* AlC2NbTi2 [#156]: r2SCAN calculated band gap Eg 0.0 eV
* Hg2Mg3Te5 [#160]: PET-MAD-S 1.6 (machine-learned potential) (remark: without LO-TO splitting) highest phonon wavenumber at q = 0 (without LO–TO splitting) 278 cm⁻¹